First-principles data

4H-SiC (space group P63mc), Hf on C's site, 4H polytype, hexagonal (h) C site, charge +2, Hf relaxed off the site, like an interstitial beside a vacancy; DFT-PBEsol (remark: from a small supercell, whose images affect the defect strongly); distance r(Hf–C) to the 2 nearest C atoms adjacent to Hf or to its site before relaxation 2.18 Å; Hf–C stretching force constant for the 2 nearest C atoms among the neighbors of Hf and of its initial site 10.5 eV/Å²; minimum hafnium–silicon separation within the combined coordination environment of Hf and its starting site 2.31 Å; Hf–Si stretching force constant for the nearest Si among the neighbors of Hf and of its initial site 18.2 eV/Å²; d(Hf–Si) for the 2nd–3rd closest Si neighboring Hf or its starting site 2.40 Å; Hf–Si stretching force constant for the 2nd to 3rd nearest Si atoms among the neighbors of Hf and of its initial site 14.1 eV/Å²